First-principles data

compound & space group & functional & remark & net spin moment [μB per atom] \\
\hline
CuFeIrO$_{5}$Sc & P3m1 & DFT-r2SCAN & - & 0.0 \\
RbNdTa2O6 & P4/mmm & DFT-r2SCAN & 4f moments left out & 0.0 \\
trigonal cesium antimony bromide & - & r2SCANh & - & 0.0 \\
AsCoFe & P$\bar{6}$2m & DFT-r2SCAN & - & 0.0 \\
AgF$_{6}$NiRb & F$\bar{4}$3m & r2SCAN+U & - & 0.0 \\
B$_{2}$FeO$_{6}$V & P312 & r2SCAN+U & - & 0.3 \\
As$_{5}$GaSn$_{3}$ & P3m1 & r2SCAN+rVV10 & - & 0.0 \\
Na3AgCd2Bi2O & Immm & DFT-r2SCAN & - & 0.0 \\
NbNiSi & Cmcm & DFT-r2SCAN & the magnetic order is undecided & 0.0 \\
Hf$_{3}$Pt$_{4}$Sb$_{4}$ & I$\bar{4}$2m & DFT-r2SCAN & - & 0.0 \\
Mn2HgCd & I4/mmm & DFT-r2SCAN & - & 0.0 \\
SnC (tin carbide) & P2$_{1}$/m & r2SCAN+rVV10 & - & 0.0 \\
CaTi2Te5 & P21/m & DFT-r2SCAN & the magnetic order is undecided & 0.0 \\
ordered Mg$_{0.25}$Cd$_{0.25}$Zn$_{0.5}$O & I$\bar{4}$2m & DFT-r2SCAN & - & 0.0 \\
InScSe$_{3}$ & P2/c & r2SCAN+rVV10 & - & 0.0 \\
BCo$_{2}$PSe$_{6}$ & P2$_{1}$/m & r2SCAN+rVV10 & - & 0.0 \\
F$_{7}$GaPd & P2$_{1}$/c & r2SCAN+rVV10 & - & 0.0 \\
AlMn$_{6}$O$_{16}$V & Fmmm & r2SCAN+U & the magnetic order is undecided & 0.2 \\
Bi2CuCoO6 & P21/m & r2SCAN+U+rVV10 & - & 0.0 \\
CrO$_{6}$RuSmSr & P2/c & DFT-r2SCAN & 4f moments left out & 0.0 \\
Mn9C2N4 & P42/mnm & r2SCAN+rVV10 & - & 0.0 \\
B$_{2}$Ru$_{3}$Th & P6/mmm & DFT-r2SCAN & - & 0.0 \\
Au$_{2}$O$_{5}$Pb & Imma & r2SCAN+rVV10 & - & 0.0 \\
ordered GeSe$_{0.5}$S$_{0.5}$ & Pnma & rev-vdW-DF2 & - & 0.0 \\
Na2BeO2 & C2/m & DFT-r2SCAN & - & 0.0 \\
InNi$_{6}$Pd$_{8}$ & Cmmm & DFT-r2SCAN & the magnetic order is undecided & 0.4 \\
GeNb$_{2}$O$_{7}$ & C2 & r2SCAN+rVV10 & - & 0.0 \\
Al$_{7}$Mn$_{6}$Pd$_{5}$ & P$\bar{6}$2m & DFT-r2SCAN & the magnetic order is undecided & 1.3 \\
CrIn$_{2}$O$_{3}$ & P$\bar{3}$ & r2SCAN+U & the magnetic order is undecided & 0.0 \\
Ge$_{2}$N$_{4}$V & P6$_{3}$/mmc & DFT-r2SCAN & the magnetic order is undecided & 0.1 \\
RbF (rubidium fluoride) & I4$_{1}$/amd & r2SCAN+rVV10 & - & 0.0 \\
ZrB3 & P-3m1 & DFT-r2SCAN & - & 0.0 \\